(100) surface of HfF4 with one extra HfF4 unit, reaction Hf* + 4 F* + 4 Hacac(g) → Hf(acac)4(g) + 4 HF(g) at the added Hf atom (originally bonded to 6 F), surface area of 1.52 nm² per cell
functional: r²SCAN+rVV10
remark: this method missed its lab check on which materials etch
energy of the overall reaction per atom removed: 2.07 eV

amorphous HfF4, reaction Hf* + 4 F* + 2 Zn(C2H5)2(g) → Hf vacancy + HfF2(C2H5)2(g) + 2 ZnF(C2H5)(g) at a top Hf atom (originally bonded to 6 F), 1.39 nm² cell
functional: HSE06-D3(BJ)//r²SCAN+rVV10
remark: r2SCAN+rVV10 missed its lab check on which materials etch; one site of one small amorphous model
energy of the overall reaction per atom removed: 4.91 eV

bulk CoCl2 (R-3m), etch reaction CoCl2(s) + 2 NH3(g) → CoCl2(NH3)2(g)
functional: RPBE//r²SCAN+rVV10
remark: only r2SCAN+rVV10 has a lab check's verdict; another spin state is close in energy
energy of the overall reaction per atom removed: -0.84 eV

AlF3 (bulk) (R-3c), etch reaction AlF3(s) + 2 H(Me2amd)(g) → AlF(Me2amd)2(g) + 2 HF(g) (Me2amd = N,N'-dimethylacetamidinate)
functional: rev-vdW-DF2//r²SCAN+rVV10
remark: only r2SCAN+rVV10 has a lab check's verdict
energy of the overall reaction per atom removed: 3.08 eV

ZrF4 (bulk) (C2/c), etch reaction ZrF4(s) + 2 HNMe2(g) → ZrF2(NMe2)2(g) + 2 HF(g)
functional: ωB97M-V//r²SCAN+rVV10
remark: only r2SCAN+rVV10 has a lab check's verdict
energy of the overall reaction per atom removed: 4.97 eV

(01-12)-oriented InF3 surface, reaction In* + 3 F* + Sn(acac)2(g) → In vacancy + InF2(acac)(g) + SnF(acac)(g) at a top In atom (originally bonded to 6 F), surface area of 1.17 nm² per cell
functional: rev-vdW-DF2//r²SCAN+rVV10
remark: r2SCAN+rVV10 missed its lab check on which materials etch
energy of the overall reaction per atom removed: 3.24 eV

fluorinated (-111) surface of monoclinic ZrO2 with 18.0 F atoms per nm², reaction Zr* + 4 F* + 4 Ga(NMe2)3(g) → Zr vacancy + Zr(NMe2)4(g) + 4 GaF(NMe2)2(g) at a top Zr atom (originally bonded to already come out onto the surface, 6.4 Å from its site, and has 6 F), after surface restructuring, in a cell of 1.33 nm²
functional: ωB97M-V//r²SCAN+rVV10
remark: r2SCAN+rVV10 missed its lab check on which materials etch; the surface has many rebuilt forms, and lower ones may exist; the surface is metastable, as it has a lower form
energy of the overall reaction per atom removed: 4.67 eV

LaF3 (bulk) (P-3c1), etch reaction LaF3(s) + iPrOH(g) → LaF2(OiPr)(g) + HF(g)
functional: r²SCAN+rVV10
energy of the overall reaction per atom removed: 5.21 eV

LaCl3(10-10), reaction La* + 3 Cl* + CH4(g) → La vacancy + LaCl2(CH3)(g) + HCl(g) at a top La atom (originally bonded to 8 Cl), 1.96 nm² cell
functional: HSE06-D3(BJ)//r²SCAN+rVV10
remark: r2SCAN+rVV10 missed its lab check on which materials etch
energy of the overall reaction per atom removed: 7.80 eV

bare wurtzite ZnO(10-10), reaction Zn* + 2 HCl(g) + TMEDA(g) → Zn vacancy holding 2 H + ZnCl2(TMEDA)(g) (TMEDA = tetramethylethylenediamine) at a top Zn atom (originally bonded to 3 O), 1.34 nm² cell
functional: ωB97M-V//r²SCAN+rVV10
remark: not checked against measurements
energy of the overall reaction per atom removed: -3.17 eV

fluorinated β-Ga2O3(010), with 11.6 F per nm², reaction Ga* + 3 F* + 2 PEt3(g) → Ga vacancy + GaF3(PEt3)2(g) at a top Ga atom (originally bonded to 3 F and 2 O), 1.37 nm² cell
functional: RPBE//r²SCAN+rVV10
remark: not checked against measurements; the surface is metastable, as it has a lower form
energy of the overall reaction per atom removed: 0.53 eV

(010)-oriented YF3 surface, reaction Y* + 3 F* + 3 Sn(acac)2(g) → Y vacancy + Y(acac)3(g) + 3 SnF(acac)(g) at a top Y atom (originally bonded to 8 F), surface area of 1.66 nm² per cell
functional: HSE06-D3(BJ)//r²SCAN+rVV10
remark: r2SCAN+rVV10 missed its lab check on which materials etch
energy of the overall reaction per atom removed: 3.83 eV

bulk Ru (P63/mmc), etch reaction Ru(s) + 2 HCl(g) + 3 CO(g) → RuCl2(CO)3(g) + H2(g)
functional: RPBE//r²SCAN+rVV10
remark: only r2SCAN+rVV10 has a lab check's verdict
energy of the overall reaction per atom removed: -2.06 eV

(10-14) surface of NiCl2 with one extra NiCl2 unit, reaction Ni* + 2 Cl* + Hacac(g) → NiCl(acac)(g) + HCl(g) at the added Ni atom (originally bonded to 4 Cl), surface area of 1.44 nm² per cell
functional: r²SCAN+rVV10
remark: this method missed its lab check on which materials etch
energy of the overall reaction per atom removed: 1.15 eV

fluorinated α-Al2O3(0001), with 10.2 F per nm², reaction Al* + 3 F* + 3 C2H6(g) → Al vacancy + Al(C2H5)3(g) + 3 HF(g) at a top Al atom (originally bonded to 3 F and 3 O), in a rebuilt form of the surface, 1.37 nm² cell
functional: r²SCAN+rVV10
remark: this method missed its lab check on which materials etch; the starting site has a lower form; the surface has many rebuilt forms, and lower ones may exist
energy of the overall reaction per atom removed: 10.99 eV

bare bixbyite In2O3(111), reaction In* + 3 CH3OH(g) → In vacancy holding 3 H + In(OCH3)3(g) at a top In atom (originally bonded to 5 O), 1.78 nm² cell
functional: HSE06-D3(BJ)//r²SCAN+rVV10
remark: r2SCAN+rVV10 missed its lab check on which materials etch
energy of the overall reaction per atom removed: 1.67 eV

fluorinated (-111) surface of monoclinic ZrO2 with 18.0 F atoms per nm², reaction Zr* + 4 F* + H2(g) → Zr vacancy + ZrHF3(g) + HF(g) at a top Zr atom (originally bonded to already come out onto the surface, 6.4 Å from its site, and has 6 F), after surface restructuring, in a cell of 1.33 nm²
functional: r²SCAN+rVV10
remark: this method missed its lab check on which materials etch; the surface has many rebuilt forms, and lower ones may exist; the surface is metastable, as it has a lower form
energy of the overall reaction per atom removed: 4.78 eV

5-coordinated surface site of ScF3 (100), reaction Sc* + 3 F* + 3 HCl(g) → Sc vacancy + ScCl3(g) + 3 HF(g) at a top Sc atom (originally bonded to 5 F), surface area of 1.62 nm² per cell
functional: RPBE//r²SCAN+rVV10
remark: r2SCAN+rVV10 missed its lab check on which materials etch; the vacancy's form may be peculiar to r2SCAN+rVV10
energy of the overall reaction per atom removed: 5.14 eV

amorphous HfO2 (6.7 F nm⁻²), reaction Hf* + 4 F* + HNMe2(g) → Hf vacancy + HfF3(NMe2)(g) + HF(g) at a top Hf atom (originally bonded to 5 F and 1 O), surface area of 1.19 nm² per cell
functional: ωB97M-V//r²SCAN+rVV10
remark: r2SCAN+rVV10 missed its lab check on which materials etch; one patch of a glass that a learned potential made; the surface is metastable, as it has a lower form
energy of the overall reaction per atom removed: 5.59 eV

glassy AlOF, reaction Al* + 3 F* + 3 SiBr4(g) → Al vacancy + AlBr3(g) + 3 SiFBr3(g) at a top Al atom (originally bonded to 4 F and 2 O), after surface restructuring, in a cell of 1.39 nm²
functional: RPBE//r²SCAN+rVV10
remark: r2SCAN+rVV10 missed its lab check on which materials etch; one site of one small amorphous model
energy of the overall reaction per atom removed: 2.26 eV

SnF4 (bulk) (I4/mmm), etch reaction SnF4(s) + H(Me2amd)(g) → SnF3(Me2amd)(g) + HF(g) (Me2amd = N,N'-dimethylacetamidinate)
functional: rev-vdW-DF2//r²SCAN+rVV10
remark: only r2SCAN+rVV10 has a lab check's verdict
energy of the overall reaction per atom removed: 0.83 eV

TiO2 (bulk) (P42/mnm), etch reaction TiO2(s) + 4 CF3COOH(g) → Ti(CF3COO)4(g) + 2 H2O(g)
functional: RPBE//r²SCAN+rVV10
remark: only r2SCAN+rVV10 has a lab check's verdict
energy of the overall reaction per atom removed: 0.65 eV

(10-14)-oriented MgCl2 surface, reaction Mg* + 2 Cl* + Hhfac(g) → Mg vacancy + MgCl(hfac)(g) + HCl(g) at a top Mg atom (originally bonded to 5 Cl), surface area of 1.56 nm² per cell
functional: ωB97M-V//r²SCAN+rVV10
remark: r2SCAN+rVV10 missed its lab check on which materials etch
energy of the overall reaction per atom removed: 2.69 eV

fluorinated rutile SnO2(110) surface with F coverage of 9.3 nm⁻², reaction Sn* + 4 F* + 2 HCl(g) → Sn vacancy + SnF2Cl2(g) + 2 HF(g) at a top Sn atom (originally bonded to 5 O and 1 F), surface area of 1.29 nm² per cell
functional: RPBE//r²SCAN+rVV10
remark: r2SCAN+rVV10 missed its lab check on which materials etch; sensitive to the slab's thickness
energy of the overall reaction per atom removed: 1.93 eV

GaF3(01-12) at its fivefold site, reaction Ga* + 3 F* + 2 HCl(g) → Ga vacancy + GaFCl2(g) + 2 HF(g) at a top Ga atom (originally bonded to 5 F), 2.01 nm² cell
functional: HSE06-D3(BJ)//r²SCAN+rVV10
remark: r2SCAN+rVV10 missed its lab check on which materials etch
energy of the overall reaction per atom removed: 3.31 eV

(110)-oriented NiF2 surface, reaction Ni* + 2 F* + 2 HCl(g) → Ni vacancy + NiCl2(g) + 2 HF(g) at a top Ni atom (originally bonded to 5 F), surface area of 1.20 nm² per cell
functional: r²SCAN+rVV10
remark: this method missed its lab check on which materials etch
energy of the overall reaction per atom removed: 4.49 eV

ZnF2 (bulk) (P42/mnm), etch reaction ZnF2(s) + PMe3(g) → ZnF2(PMe3)(g)
functional: HSE06-D3(BJ)//r²SCAN+rVV10
remark: only r2SCAN+rVV10 has a lab check's verdict
energy of the overall reaction per atom removed: 1.51 eV